According to r2SCAN+rVV10//PBE0-D3(BJ), the gas-phase reaction Ru(CO)5 → Ru(CO)4 + CO (remark: the same calculation in ωB97M-V missed its lab check) has a reaction enthalpy at 298 K of 147.4 kJ mol⁻¹.
According to ωB97M-V//PBE0-D3(BJ), the gas-phase reaction InMe2(OMe) → InHMe2 + HCHO (remark: not checked against measurements) has a reaction enthalpy at 298 K of 125.1 kJ mol⁻¹, a free energy change ΔG for the reaction at 298 K, 1 bar of 81 kJ mol⁻¹, a free energy change ΔG for the reaction at 500 K, 1 bar of 49 kJ mol⁻¹ and a free energy change ΔG for the reaction at 700 K, 1 bar of 17 kJ mol⁻¹.
According to r2SCAN-D4//PBE0-D3(BJ), the gas-phase reaction SiHCl3 + H2O → SiCl3(OH) + H2 has a reaction enthalpy at 298 K of -100.4 kJ mol⁻¹.
According to PBE0-D3(BJ), the gas-phase reaction Si(NEt2)4 + H2S → Si(NEt2)3(SH) + HNEt2 (remark: not checked against measurements) has a reaction enthalpy at 298 K of -15.1 kJ mol⁻¹ and an entropy change of the reaction at 298 K and 1 bar of 69 J/(mol K).
According to ωB97M(2)//PBE0-D3(BJ), the gas-phase reaction TiCp2Me2 + HF → TiCpMe2F + CpH (remark: not checked against measurements) has a reaction enthalpy at 298 K of -20.1 kJ mol⁻¹.
At the ωB97M-V//PBE0-D3(BJ) level, the gas-phase reaction SrCp2 + NH3 → SrCp(NH2) + CpH (remark: not checked against measurements) shows a reaction enthalpy at 298 K of 156.4 kJ mol⁻¹, a free energy change ΔG for the reaction at 298 K, 1 bar of 147 kJ mol⁻¹, a free energy change ΔG for the reaction at 500 K, 1 bar of 140 kJ mol⁻¹ and a free energy change ΔG for the reaction at 700 K, 1 bar of 133 kJ mol⁻¹.
At the PBE0-D3(BJ) level, the gas-phase reaction Ge(NEtMe)2 → GeH(NEtMe) + MeN=CHMe (remark: not checked against measurements) shows a reaction enthalpy at 298 K of 127.8 kJ mol⁻¹ and an entropy change of the reaction at 298 K and 1 bar of 189 J/(mol K).
According to PBE0-D3(BJ)//ωB97X-D3(BJ), the gas-phase conversion of SiHCl3 to SiH3SiCl3 via silylation by SiH4 with release of H2 (remark: not checked against measurements) has an enthalpy of reaction at 298 K of 1.8 kJ mol⁻¹.
At the ωB97M-V//PBE0-D3(BJ) level, the gas-phase reaction SnCl4 + HF → SnFCl3 + HCl (remark: not checked against measurements) shows a reaction enthalpy at 298 K of 29.2 kJ mol⁻¹, a free energy change ΔG for the reaction at 298 K, 1 bar of 25 kJ mol⁻¹, a free energy change ΔG for the reaction at 500 K, 1 bar of 21 kJ mol⁻¹ and a free energy change ΔG for the reaction at 700 K, 1 bar of 18 kJ mol⁻¹.
At the PW6B95-D3(BJ)//ωB97X-D3(BJ) level, the gas-phase protolysis Al(C2H5)3 + CH3OH → Al(C2H5)2(CH3O) + C2H6 shows an enthalpy of reaction at 298 K of -155.3 kJ mol⁻¹.
According to PBE0-D3(BJ)//ωB97X-D3(BJ), the gas-phase oxidative addition MoCp2 + SiH2Cl2 → Mo(SiH2Cl)Cp2Cl (remark: the same calculation in ωB97M-V missed its lab check on transition metals' reaction enthalpies) has an enthalpy of reaction at 298 K of -136.7 kJ mol⁻¹.
According to ωB97M-V//ωB97X-D3(BJ), the addition reaction RuO4 + H2 → RuO2(OH)2 in the gas phase (remark: not checked against measurements) has an enthalpy of reaction at 298 K of -288.2 kJ mol⁻¹, a Gibbs free energy of reaction at 100 °C and 1 bar of -254.3 kJ mol⁻¹, a Gibbs free energy of reaction at 200 °C and 1 bar of -244.9 kJ mol⁻¹, a Gibbs free energy of reaction at 300 °C and 1 bar of -235.5 kJ mol⁻¹ and a Gibbs free energy of reaction at 400 °C and 1 bar of -226.0 kJ mol⁻¹.
According to CCSD(T)//PBE0-D3(BJ), the gas-phase reaction Al(N(CH3)2)3 → Al(CH3NCH2)(N(CH3)2)2 + H (remark: not checked against measurements) has a reaction enthalpy at 298 K of 378.9 kJ mol⁻¹.
At the ωB97M-V//PBE0-D3(BJ) level, the gas-phase reaction Ta(iBu)F4 → TaHF4 + Me2C=CH2 (remark: not checked against measurements) shows a reaction enthalpy at 298 K of 121.7 kJ mol⁻¹, a free energy change ΔG for the reaction at 298 K, 1 bar of 73 kJ mol⁻¹, a free energy change ΔG for the reaction at 500 K, 1 bar of 38 kJ mol⁻¹ and a free energy change ΔG for the reaction at 700 K, 1 bar of 3 kJ mol⁻¹.
At the r2SCAN-D4//PBE0-D3(BJ) level, the gas-phase reaction CH3NH2 → CH2NH + H2 (remark: not checked against measurements) shows a reaction enthalpy at 298 K of 117.8 kJ mol⁻¹.
According to ωB97M-V//PBE0-D3(BJ), the gas-phase reaction SiF2(CH3)2 → SiF2(CH2)(CH3) + H (remark: not checked against measurements) has a reaction enthalpy at 298 K of 429.5 kJ mol⁻¹.